Computed values

crystal	symmetry	system	theory	a-axis lattice constant [Å]	b [Å]	c [Å]	D$_{calc}$ [g/cm³]	average distance from each atom to its closest neighbor [Å]	shortest center-to-vertex distance in the In coordination polyhedron [Å]
Sc2InAlN4	C2/m	+2.4% uniaxial strain along [100]	GGA-PBE	10.60	3.177	5.500	5.263	2.173	2.251